Simulation summary

Calculations on Sc4Pt2Zn in R-3m with BEEF-vdW yield a density of states within about 0.4 eV of the Fermi level of 0.801 states/eV per atom. Calculations on CaV3O8 in C2/m with DFT-PBEsol yield a bulk modulus of 70 GPa. Calculations on the (100) face of Ta6Nb in C2/m, monoclinic (10.3 Å thin film) with SevenNet-l3i5 (machine-learned potential) yield a surface energy of 2.25 J/m². With PBEsol+DMFT, we obtain for a neutral Fe vacancy in FeCo5Ga2 in I4/mmm (32-atom cell) a largest lasting moment of a d shell in the paramagnet of 2.530 μB and a largest instantaneous moment of a d shell of 2.757 μB. Calculations on Sc6AsS5 in C2/m with DFT-r2SCAN yield a density of states within about 0.4 eV of the Fermi level of 0.483 states/eV per atom. Calculations on the (010) face of VMo2 in Cmcm, orthorhombic (19.5 Å thin film) with DFT-r2SCAN yield a mean distance to the nearest neighbour of 2.639 Å, a distance between the film's outermost nuclei of 17.42 Å and a shortest distance between two atoms of 2.610 Å. Calculations on a neutral O vacancy (6-fold site) in Ca6PtO8 in Fm-3m (30-atom cell) with DFT-PBEsol (remark: doubtful: the moment doesn't fit the electron count, so bands are partly filled on this k-mesh) yield a net spin moment of the cell of 0.536 μB and a largest spin moment on one atom of 0.044 μB. With SevenNet-0 (machine-learned potential), we obtain for GeHfO3 in R3m, rhombohedral a bulk modulus of 110 GPa. With r²SCAN+SOC, we obtain for Ti4Pd4Au3 in I4/mmm, tetragonal (remark: doubtful: it includes the strain energy of another functional's geometry) a formation energy of -0.62 eV per atom. With MGGAC, we obtain for a film, in (010) orientation, of AgOF (approximately 10 Å thick, indexed in the unit cell of the ordered structure) (remark: doubtful: the cell's symmetry or starting geometry may have kept it from a lower structure) an ionization potential of 5.87 eV. Calculations on MoZr2N3 in P21/m with DFT-r2SCAN yield a density of states within about 0.4 eV of the Fermi level of 0.335 states/eV per atom, a shear modulus (Hill average) of 99.70 GPa, a Young's modulus (Hill average) of 265.6 GPa, a Poisson's ratio (Hill average) of 0.332, a longitudinal speed of sound in a polycrystal of 7.151 km/s and a transverse speed of sound in a polycrystal of 3.584 km/s. Calculations on rock-salt ZrN in Fm-3m, cubic with DFT (LDA) yield a density of states within about 0.4 eV of the Fermi level of 0.317 states/eV per atom.